Relaxed structures from a DFT study of a neutral Ga atom on Si's site in clean Si(001)-2×1, strained by +3.0% in its plane

They can include metastable forms and reference structures, such as a clean host or a free molecule. Learned potentials proposed many of the starting structures, and made any amorphous part.

A slab (GaH32Si223, net moment 3 μB), relaxed in r2SCAN+rVV10 with the first 64 atoms held:
256
Lattice="15.836 0 0 0 15.836 0 0 0 30" pbc="T T F"
H 1.154 1.98 6
H 2.805 1.98 6
H 5.113 1.98 6
H 6.764 1.98 6
H 9.072 1.98 6
H 10.723 1.98 6
H 13.031 1.98 6
H 14.682 1.98 6
H 1.154 5.939 6
H 2.805 5.939 6
H 5.113 5.939 6
H 6.764 5.939 6
H 9.072 5.939 6
H 10.723 5.939 6
H 13.031 5.939 6
H 14.682 5.939 6
H 1.154 9.898 6
H 2.805 9.898 6
H 5.113 9.898 6
H 6.764 9.898 6
H 9.072 9.898 6
H 10.723 9.898 6
H 13.031 9.898 6
H 14.682 9.898 6
H 1.154 13.857 6
H 2.805 13.857 6
H 5.113 13.857 6
H 6.764 13.857 6
H 9.072 13.857 6
H 10.723 13.857 6
H 13.031 13.857 6
H 14.682 13.857 6
Si 0 1.98 6.942
Si 3.959 1.98 6.942
Si 7.918 1.98 6.942
Si 11.877 1.98 6.942
Si 0 5.939 6.942
Si 3.959 5.939 6.942
Si 7.918 5.939 6.942
Si 11.877 5.939 6.942
Si 0 9.898 6.942
Si 3.959 9.898 6.942
Si 7.918 9.898 6.942
Si 11.877 9.898 6.942
Si 0 13.857 6.942
Si 3.959 13.857 6.942
Si 7.918 13.857 6.942
Si 11.877 13.857 6.942
Si 0 0 8.273
Si 3.959 0 8.273
Si 7.918 0 8.273
Si 11.877 0 8.273
Si 0 3.959 8.273
Si 3.959 3.959 8.273
Si 7.918 3.959 8.273
Si 11.877 3.959 8.273
Si 0 7.918 8.273
Si 3.959 7.918 8.273
Si 7.918 7.918 8.273
Si 11.877 7.918 8.273
Si 0 11.877 8.273
Si 3.959 11.877 8.273
Si 7.918 11.877 8.273
Si 11.877 11.877 8.273
Si 1.98 0 9.597
Si 5.939 0 9.604
Si 9.898 0 9.597
Si 13.856 0 9.604
Si 1.98 3.959 9.597
Si 5.939 3.959 9.604
Si 9.897 3.959 9.597
Si 13.856 3.959 9.604
Si 1.98 7.918 9.597
Si 5.939 7.918 9.604
Si 9.898 7.918 9.597
Si 13.856 7.918 9.604
Si 1.979 11.878 9.598
Si 5.939 11.877 9.604
Si 9.897 11.877 9.598
Si 13.856 11.877 9.604
Si 1.98 1.979 10.921
Si 5.939 1.979 10.934
Si 9.897 1.98 10.921
Si 13.856 1.979 10.934
Si 1.98 5.938 10.922
Si 5.939 5.938 10.935
Si 9.897 5.939 10.922
Si 13.856 5.938 10.935
Si 1.98 9.898 10.922
Si 5.939 9.897 10.935
Si 9.897 9.897 10.923
Si 13.857 9.897 10.935
Si 1.98 13.859 10.925
Si 5.939 13.857 10.935
Si 9.897 13.857 10.922
Si 13.855 13.857 10.935
Si 0.008 1.979 12.254
Si 3.952 1.979 12.255
Si 7.926 1.979 12.256
Si 11.868 1.98 12.256
Si 0.008 5.937 12.256
Si 3.952 5.938 12.256
Si 7.925 5.938 12.257
Si 11.869 5.939 12.257
Si 0.008 9.897 12.256
Si 3.952 9.897 12.256
Si 7.925 9.896 12.257
Si 11.87 9.897 12.257
Si 0.006 13.859 12.257
Si 3.954 13.857 12.259
Si 7.926 13.857 12.258
Si 11.867 13.858 12.258
Si 0.004 0.003 13.586
Si 3.95 0.002 13.586
Si 7.927 0.001 13.587
Si 11.861 0.003 13.585
Si 0.012 3.956 13.582
Si 3.951 3.958 13.584
Si 7.931 3.958 13.584
Si 11.867 3.959 13.585
Si 0.009 7.916 13.584
Si 3.946 7.918 13.584
Si 7.925 7.917 13.586
Si 11.866 7.918 13.585
Si 0.015 11.878 13.581
Si 3.954 11.876 13.586
Si 7.932 11.876 13.585
Si 11.868 11.877 13.585
Si 5.939 0.004 14.894
Si 9.893 0.005 14.942
Si 13.847 0.01 14.892
Si 1.981 3.954 14.934
Si 5.942 3.958 14.887
Si 9.899 3.96 14.939
Si 13.858 3.959 14.887
Si 1.978 7.914 14.936
Si 5.933 7.916 14.891
Si 9.895 7.917 14.936
Si 13.856 7.917 14.89
Si 1.984 11.875 14.936
Si 5.945 11.875 14.89
Si 9.9 11.875 14.939
Si 13.863 11.881 14.883
Si 1.977 15.833 14.933
Si 5.94 1.985 16.214
Si 13.841 1.989 16.217
Si 5.935 5.934 16.205
Si 13.857 5.934 16.206
Si 5.942 9.896 16.21
Si 13.864 9.903 16.2
Si 5.942 13.855 16.206
Si 13.861 13.862 16.198
Si 1.974 1.973 16.27
Si 9.892 1.985 16.285
Si 1.979 5.932 16.273
Si 9.895 5.939 16.277
Si 1.982 9.895 16.274
Si 9.9 9.893 16.277
Si 1.984 13.856 16.274
Si 9.9 13.858 16.275
Si 3.989 1.97 17.563
Si 7.881 1.996 17.587
Si 11.897 2.001 17.594
Si 15.792 1.974 17.563
Si 3.992 5.923 17.568
Si 7.876 5.941 17.567
Si 11.914 5.941 17.567
Si 15.801 5.931 17.567
Si 3.997 9.891 17.568
Si 7.885 9.884 17.575
Si 11.924 9.901 17.56
Si 15.803 9.898 17.567
Si 4.001 13.85 17.57
Si 7.883 13.856 17.57
Si 11.922 13.865 17.559
Si 15.802 13.858 17.562
Si 7.884 0.004 18.896
Si 11.945 0.005 18.893
Si 3.976 3.937 18.897
Si 15.764 3.945 18.892
Si 7.841 3.984 18.919
Si 11.875 3.992 18.936
Si 4.028 7.905 18.885
Si 7.885 7.904 18.912
Si 11.957 7.921 18.884
Si 15.806 7.914 18.889
Si 3.997 11.872 18.9
Si 7.866 11.868 18.89
Si 11.927 11.885 18.879
Si 15.783 11.884 18.891
Si 4.024 15.831 18.895
Si 15.801 15.833 18.893
Si 9.919 0.028 20.105
Si 1.944 3.943 20.122
Si 2.005 7.909 20.097
Si 9.942 7.932 20.098
Si 1.965 11.873 20.125
Si 9.899 11.899 20.093
Si 1.998 15.831 20.11
Si 9.836 4.058 20.187
Si 5.96 -0.001 20.335
Si 5.892 3.959 20.335
Si 13.831 3.955 20.33
Si 5.945 7.881 20.34
Si 13.885 7.908 20.332
Si 5.932 11.85 20.326
Si 13.848 11.878 20.32
Si 13.878 15.832 20.333
Si 1.962 1.955 21.417
Si 9.893 2.018 21.391
Si 1.953 5.934 21.387
Si 1.994 9.881 21.394
Si 9.939 9.919 21.356
Si 1.968 13.867 21.412
Si 9.927 13.874 21.393
Si 9.908 6.07 21.537
Si 5.967 1.98 21.711
Si 13.847 1.976 21.7
Si 5.857 5.911 21.73
Si 13.899 5.923 21.71
Si 5.932 9.866 21.698
Si 13.899 9.897 21.686
Si 5.951 13.835 21.683
Si 13.855 13.849 21.704
Si 8.066 9.832 22.826
Si 11.753 1.892 22.89
Si 3.868 1.965 22.895
Si 8.067 2.003 22.929
Si 0.094 2.061 22.908
Si 0.131 5.839 22.915
Si 3.779 6.033 22.896
Si 11.851 5.95 22.947
Si 3.841 9.774 22.916
Si 11.806 9.866 22.857
Si 0.141 9.978 22.901
Si 0.105 13.756 22.903
Si 8.036 13.762 22.89
Si 3.869 13.857 22.889
Si 11.762 13.931 22.899
Ga 7.833 5.708 23.128
Si 2.912 3.979 23.611
Si 1.006 7.91 23.604
Si 2.945 11.83 23.604
Si 8.967 15.785 23.601
Si 10.882 3.929 23.676
Si 8.834 7.762 23.684
Si 0.79 15.827 23.735
Si 8.801 11.789 23.918
Si 11.103 11.874 23.854
Si 11.143 7.917 24.013
Si 3.135 15.829 23.972
Si 0.719 11.867 24.248
Si 11.185 15.83 24.225
Si 8.681 3.818 24.322
Si 0.691 3.945 24.265
Si 3.226 7.903 24.274

A slab (GaH32Si223, net moment 1 μB), relaxed in r2SCAN+rVV10 with the first 64 atoms held:
256
Lattice="15.836 0 0 0 15.836 0 0 0 30" pbc="T T F"
H 1.154 1.98 6
H 2.805 1.98 6
H 5.113 1.98 6
H 6.764 1.98 6
H 9.072 1.98 6
H 10.723 1.98 6
H 13.031 1.98 6
H 14.682 1.98 6
H 1.154 5.939 6
H 2.805 5.939 6
H 5.113 5.939 6
H 6.764 5.939 6
H 9.072 5.939 6
H 10.723 5.939 6
H 13.031 5.939 6
H 14.682 5.939 6
H 1.154 9.898 6
H 2.805 9.898 6
H 5.113 9.898 6
H 6.764 9.898 6
H 9.072 9.898 6
H 10.723 9.898 6
H 13.031 9.898 6
H 14.682 9.898 6
H 1.154 13.857 6
H 2.805 13.857 6
H 5.113 13.857 6
H 6.764 13.857 6
H 9.072 13.857 6
H 10.723 13.857 6
H 13.031 13.857 6
H 14.682 13.857 6
Si 0 1.98 6.942
Si 3.959 1.98 6.942
Si 7.918 1.98 6.942
Si 11.877 1.98 6.942
Si 0 5.939 6.942
Si 3.959 5.939 6.942
Si 7.918 5.939 6.942
Si 11.877 5.939 6.942
Si 0 9.898 6.942
Si 3.959 9.898 6.942
Si 7.918 9.898 6.942
Si 11.877 9.898 6.942
Si 0 13.857 6.942
Si 3.959 13.857 6.942
Si 7.918 13.857 6.942
Si 11.877 13.857 6.942
Si 0 0 8.273
Si 3.959 0 8.273
Si 7.918 0 8.273
Si 11.877 0 8.273
Si 0 3.959 8.273
Si 3.959 3.959 8.273
Si 7.918 3.959 8.273
Si 11.877 3.959 8.273
Si 0 7.918 8.273
Si 3.959 7.918 8.273
Si 7.918 7.918 8.273
Si 11.877 7.918 8.273
Si 0 11.877 8.273
Si 3.959 11.877 8.273
Si 7.918 11.877 8.273
Si 11.877 11.877 8.273
Si 1.98 -0.001 9.598
Si 5.939 0 9.604
Si 9.898 0 9.598
Si 13.856 0 9.604
Si 1.979 3.959 9.597
Si 5.939 3.959 9.604
Si 9.897 3.959 9.597
Si 13.856 3.959 9.604
Si 1.98 7.918 9.597
Si 5.939 7.918 9.604
Si 9.898 7.918 9.597
Si 13.856 7.918 9.604
Si 1.98 11.877 9.597
Si 5.939 11.877 9.604
Si 9.897 11.877 9.597
Si 13.856 11.877 9.604
Si 1.98 1.98 10.922
Si 5.939 1.98 10.935
Si 9.897 1.98 10.922
Si 13.856 1.98 10.935
Si 1.98 5.939 10.922
Si 5.939 5.939 10.935
Si 9.897 5.939 10.922
Si 13.856 5.939 10.935
Si 1.98 9.897 10.922
Si 5.939 9.897 10.934
Si 9.897 9.898 10.922
Si 13.856 9.897 10.934
Si 1.98 13.855 10.924
Si 5.939 13.857 10.935
Si 9.897 13.856 10.923
Si 13.855 13.856 10.935
Si 0.008 1.98 12.256
Si 3.952 1.982 12.256
Si 7.926 1.98 12.257
Si 11.869 1.981 12.256
Si 0.008 5.94 12.256
Si 3.952 5.939 12.257
Si 7.926 5.939 12.257
Si 11.869 5.939 12.256
Si 0.008 9.896 12.255
Si 3.952 9.897 12.256
Si 7.925 9.896 12.257
Si 11.869 9.897 12.256
Si 0.005 13.854 12.256
Si 3.953 13.856 12.258
Si 7.925 13.855 12.258
Si 11.868 13.856 12.257
Si 0.01 -0.001 13.581
Si 3.948 0.003 13.584
Si 7.927 0 13.585
Si 11.863 0.001 13.583
Si 0.014 3.961 13.584
Si 3.953 3.961 13.586
Si 7.932 3.96 13.585
Si 11.869 3.961 13.586
Si 0.008 7.919 13.585
Si 3.947 7.918 13.585
Si 7.926 7.918 13.586
Si 11.862 7.918 13.585
Si 0.008 11.874 13.585
Si 3.952 11.875 13.585
Si 7.928 11.875 13.586
Si 11.867 11.875 13.586
Si 1.978 0.001 14.934
Si 5.937 0.003 14.889
Si 9.894 0.001 14.938
Si 13.854 -0.001 14.881
Si 1.984 3.962 14.937
Si 5.945 3.961 14.891
Si 9.9 3.961 14.94
Si 13.862 3.961 14.887
Si 1.977 7.92 14.936
Si 5.935 7.917 14.89
Si 9.894 7.917 14.94
Si 13.852 7.918 14.887
Si 1.98 11.879 14.931
Si 5.942 11.873 14.894
Si 9.897 11.873 14.938
Si 13.855 11.87 14.894
Si 5.945 1.982 16.209
Si 13.862 1.978 16.197
Si 5.941 5.94 16.21
Si 13.857 5.942 16.205
Si 5.937 9.891 16.215
Si 13.844 9.888 16.217
Si 5.936 13.858 16.204
Si 13.86 13.857 16.2
Si 1.982 1.981 16.272
Si 9.9 1.982 16.279
Si 1.982 5.942 16.277
Si 9.898 5.94 16.282
Si 1.975 9.903 16.27
Si 9.891 9.895 16.282
Si 1.983 13.857 16.271
Si 9.896 13.854 16.271
Si 3.999 1.982 17.564
Si 7.885 1.987 17.578
Si 11.925 1.979 17.56
Si 15.8 1.981 17.564
Si 3.999 5.945 17.572
Si 7.881 5.942 17.578
Si 11.918 5.94 17.571
Si 15.799 5.944 17.568
Si 3.986 9.905 17.566
Si 7.879 9.887 17.582
Si 11.898 9.885 17.587
Si 15.795 9.9 17.565
Si 11.916 13.85 17.557
Si 3.996 13.857 17.57
Si 7.879 13.854 17.563
Si 15.804 13.861 17.561
Si 4.026 0.005 18.894
Si 15.816 0.003 18.892
Si 3.994 3.96 18.89
Si 7.856 3.969 18.911
Si 11.922 3.958 18.888
Si 15.771 3.961 18.889
Si 4.011 7.931 18.895
Si 7.876 7.908 18.926
Si 11.914 7.899 18.927
Si 15.799 7.924 18.897
Si 3.995 11.88 18.902
Si 7.842 11.876 18.892
Si 11.911 11.877 18.896
Si 15.77 11.883 18.885
Si 7.889 15.832 18.892
Si 11.956 15.83 18.876
Si 2.009 0.005 20.125
Si 1.959 3.96 20.104
Si 9.898 3.955 20.109
Si 1.992 7.924 20.124
Si 1.953 11.88 20.102
Si 9.868 11.865 20.093
Si 9.935 15.808 20.092
Si 9.893 7.87 20.181
Si 5.909 3.979 20.337
Si 13.844 3.964 20.334
Si 5.933 7.939 20.337
Si 13.873 7.937 20.332
Si 5.921 11.878 20.349
Si 13.842 11.887 20.328
Si 5.963 15.829 20.325
Si 13.887 15.823 20.315
Si 2.001 2 21.41
Si 9.953 1.962 21.362
Si 1.958 5.925 21.402
Si 1.981 9.91 21.403
Si 9.898 9.898 21.402
Si 9.908 13.838 21.393
Si 1.984 13.852 21.398
Si 9.922 5.849 21.522
Si 5.936 1.979 21.681
Si 13.858 1.963 21.677
Si 5.85 5.967 21.692
Si 13.86 5.962 21.697
Si 5.955 9.909 21.74
Si 13.874 9.919 21.709
Si 5.945 13.862 21.72
Si 13.873 13.859 21.709
Si 8.047 1.995 22.849
Si 3.861 1.893 22.908
Si 11.783 1.894 22.884
Si 0.098 1.987 22.881
Si 0.089 5.936 22.892
Si 3.798 6.046 22.887
Si 11.818 6.043 22.948
Si 3.839 9.822 22.916
Si 11.777 9.851 22.897
Si 0.129 10.018 22.916
Si 8.069 10.053 22.949
Si 0.134 13.753 22.914
Si 8.052 13.776 22.917
Si 3.84 13.944 22.911
Si 11.774 13.957 22.903
Ga 7.814 6.048 23.073
Si 8.899 4.048 23.625
Si 1.016 7.964 23.61
Si 2.952 11.883 23.615
Si 10.878 11.908 23.621
Si 1.03 15.805 23.608
Si 9.006 15.817 23.577
Si 3.156 3.965 23.728
Si 8.984 8.019 23.664
Si 11.196 3.96 23.853
Si 0.814 3.958 23.972
Si 11.217 7.971 24.23
Si 3.256 0.001 24.253
Si 11.218 0.01 24.256
Si 3.238 7.93 24.255
Si 0.727 11.886 24.284
Si 8.654 11.928 24.305

A slab (GaH32Si223, net moment 3 μB), relaxed in r2SCAN+rVV10 with the first 64 atoms held:
256
Lattice="15.836 0 0 0 15.836 0 0 0 30" pbc="T T F"
H 1.154 1.98 6
H 2.805 1.98 6
H 5.113 1.98 6
H 6.764 1.98 6
H 9.072 1.98 6
H 10.723 1.98 6
H 13.031 1.98 6
H 14.682 1.98 6
H 1.154 5.939 6
H 2.805 5.939 6
H 5.113 5.939 6
H 6.764 5.939 6
H 9.072 5.939 6
H 10.723 5.939 6
H 13.031 5.939 6
H 14.682 5.939 6
H 1.154 9.898 6
H 2.805 9.898 6
H 5.113 9.898 6
H 6.764 9.898 6
H 9.072 9.898 6
H 10.723 9.898 6
H 13.031 9.898 6
H 14.682 9.898 6
H 1.154 13.857 6
H 2.805 13.857 6
H 5.113 13.857 6
H 6.764 13.857 6
H 9.072 13.857 6
H 10.723 13.857 6
H 13.031 13.857 6
H 14.682 13.857 6
Si 0 1.98 6.942
Si 3.959 1.98 6.942
Si 7.918 1.98 6.942
Si 11.877 1.98 6.942
Si 0 5.939 6.942
Si 3.959 5.939 6.942
Si 7.918 5.939 6.942
Si 11.877 5.939 6.942
Si 0 9.898 6.942
Si 3.959 9.898 6.942
Si 7.918 9.898 6.942
Si 11.877 9.898 6.942
Si 0 13.857 6.942
Si 3.959 13.857 6.942
Si 7.918 13.857 6.942
Si 11.877 13.857 6.942
Si 0 0 8.273
Si 3.959 0 8.273
Si 7.918 0 8.273
Si 11.877 0 8.273
Si 0 3.959 8.273
Si 3.959 3.959 8.273
Si 7.918 3.959 8.273
Si 11.877 3.959 8.273
Si 0 7.918 8.273
Si 3.959 7.918 8.273
Si 7.918 7.918 8.273
Si 11.877 7.918 8.273
Si 0 11.877 8.273
Si 3.959 11.877 8.273
Si 7.918 11.877 8.273
Si 11.877 11.877 8.273
Si 1.98 0 9.598
Si 5.939 0 9.604
Si 9.898 0 9.598
Si 13.857 0.001 9.603
Si 1.979 3.959 9.597
Si 5.938 3.959 9.604
Si 9.897 3.959 9.598
Si 13.856 3.959 9.604
Si 1.98 7.918 9.598
Si 5.939 7.918 9.604
Si 9.898 7.918 9.598
Si 13.857 7.918 9.604
Si 1.979 11.877 9.597
Si 5.938 11.877 9.604
Si 9.897 11.877 9.598
Si 13.856 11.876 9.603
Si 1.98 1.98 10.922
Si 5.938 1.98 10.934
Si 9.897 1.979 10.924
Si 13.857 1.98 10.935
Si 1.98 5.939 10.922
Si 5.938 5.938 10.935
Si 9.897 5.939 10.924
Si 13.857 5.938 10.935
Si 1.98 9.898 10.923
Si 5.939 9.897 10.934
Si 9.897 9.897 10.923
Si 13.856 9.897 10.935
Si 1.979 13.856 10.923
Si 5.939 13.857 10.934
Si 9.898 13.857 10.923
Si 13.856 13.857 10.931
Si 0.008 1.98 12.257
Si 3.952 1.981 12.257
Si 7.924 1.98 12.257
Si 11.87 1.981 12.258
Si 0.008 5.938 12.256
Si 3.952 5.939 12.257
Si 7.925 5.938 12.258
Si 11.87 5.939 12.257
Si 0.007 9.896 12.257
Si 3.953 9.897 12.257
Si 7.925 9.896 12.257
Si 11.87 9.897 12.257
Si 0.005 13.856 12.254
Si 3.952 13.857 12.256
Si 7.924 13.856 12.256
Si 11.872 13.857 12.254
Si 3.947 0.001 13.583
Si 7.924 0 13.584
Si 11.867 -0.001 13.583
Si 0.014 3.959 13.585
Si 3.952 3.96 13.586
Si 7.93 3.959 13.586
Si 11.868 3.96 13.587
Si 0.009 7.917 13.586
Si 3.947 7.918 13.586
Si 7.924 7.917 13.587
Si 11.865 7.917 13.587
Si 0.009 11.878 13.582
Si 3.953 11.877 13.585
Si 7.93 11.877 13.584
Si 11.87 11.878 13.583
Si 0.007 15.834 13.583
Si 5.933 0.002 14.891
Si 9.896 -0.001 14.93
Si 13.855 0.002 14.892
Si 1.984 3.96 14.938
Si 5.942 3.961 14.893
Si 9.899 3.96 14.939
Si 13.861 3.96 14.888
Si 1.978 7.917 14.938
Si 5.934 7.916 14.893
Si 9.894 7.917 14.937
Si 13.855 7.917 14.891
Si 1.98 11.878 14.929
Si 5.944 11.876 14.892
Si 9.901 11.879 14.933
Si 13.858 11.875 14.891
Si 1.975 15.834 14.932
Si 5.938 1.981 16.211
Si 13.857 1.984 16.21
Si 5.94 5.938 16.214
Si 13.858 5.937 16.209
Si 5.94 9.896 16.211
Si 13.856 9.894 16.212
Si 5.939 13.858 16.209
Si 13.854 13.856 16.207
Si 1.978 1.975 16.269
Si 9.899 1.975 16.269
Si 1.986 5.938 16.281
Si 9.892 5.94 16.28
Si 1.978 9.903 16.268
Si 9.898 9.9 16.268
Si 1.981 13.854 16.271
Si 9.893 13.859 16.271
Si 3.987 1.98 17.565
Si 7.888 1.98 17.565
Si 11.911 1.983 17.568
Si 15.803 1.983 17.569
Si 4 5.939 17.582
Si 7.879 5.941 17.582
Si 11.913 5.938 17.567
Si 15.804 5.938 17.57
Si 3.987 9.9 17.563
Si 7.89 9.894 17.565
Si 11.908 9.891 17.57
Si 15.805 9.896 17.569
Si 3.994 13.851 17.571
Si 7.881 13.861 17.573
Si 11.907 13.86 17.564
Si 15.803 13.852 17.563
Si 7.886 0.007 18.903
Si 11.934 0.005 18.894
Si 4.002 3.948 18.904
Si 7.85 3.949 18.895
Si 11.897 3.963 18.897
Si 15.776 3.963 18.905
Si 4.037 7.934 18.895
Si 7.881 7.926 18.907
Si 11.933 7.91 18.903
Si 15.812 7.916 18.9
Si 3.996 11.873 18.905
Si 7.854 11.875 18.888
Si 11.899 11.878 18.883
Si 15.773 11.876 18.898
Si 4.024 15.834 18.891
Si 15.802 15.832 18.885
Si 1.997 -0.001 20.102
Si 9.918 0.008 20.13
Si 1.966 3.971 20.134
Si 9.869 3.974 20.127
Si 2.013 7.904 20.116
Si 9.915 7.906 20.137
Si 1.96 11.87 20.129
Si 9.872 11.875 20.106
Si 5.926 3.947 20.326
Si 13.827 3.959 20.322
Si 5.957 7.939 20.331
Si 13.879 7.923 20.327
Si 5.927 11.877 20.339
Si 13.823 11.882 20.314
Si 5.953 15.825 20.338
Si 13.877 15.826 20.318
Si 1.961 1.968 21.399
Si 9.914 2.003 21.417
Si 1.969 9.874 21.414
Si 9.902 9.9 21.398
Si 1.967 13.868 21.406
Si 9.895 13.852 21.397
Si 9.912 5.926 21.462
Si 1.973 5.95 21.456
Si 5.941 1.976 21.677
Si 13.844 1.97 21.678
Ga 5.95 5.944 21.717
Si 13.843 5.939 21.692
Si 5.981 9.901 21.701
Si 13.824 9.914 21.687
Si 13.825 13.849 21.695
Si 5.973 13.85 21.703
Si 11.785 1.874 22.903
Si 3.846 1.972 22.888
Si 8.021 2.001 22.907
Si 0.081 2.068 22.884
Si 0.067 5.839 22.907
Si 11.796 6.046 22.923
Si 11.755 9.819 22.908
Si 3.873 9.852 22.899
Si 0.069 9.996 22.885
Si 8.072 9.982 22.93
Si 8.057 13.747 22.924
Si 0.082 13.763 22.89
Si 3.869 13.889 22.884
Si 11.743 13.941 22.909
Si 8.031 5.94 22.965
Si 3.859 5.972 22.961
Si 2.86 3.981 23.636
Si 2.915 11.871 23.596
Si 10.87 11.878 23.609
Si 0.839 15.833 23.647
Si 8.946 15.806 23.61
Si 11.123 3.953 23.712
Si 0.794 7.927 23.663
Si 9.002 7.94 23.656
Si 3.119 0.008 23.961
Si 8.803 3.966 23.983
Si 3.068 7.921 23.988
Si 0.635 3.942 24.238
Si 0.692 11.876 24.207
Si 11.235 7.941 24.289
Si 8.651 11.87 24.288
Si 11.176 15.83 24.265
